Compound	Symmetry	Case	Method	net atomic charge of Cr from Bader analysis, defect charge state +1 [e]	net atomic charge of Cr from Bader analysis, defect charge state 0 [e]	net atomic charge of Cr from Bader analysis, defect charge state -1 [e]	net atomic charge of Cr from Bader analysis, defect charge state -2 [e]
luzonite Ga3AlAs4	P-43m	Cr on Ga's site, an ordered alloy	r2SCAN meta-GGA	1.04	1.03	0.94	0.76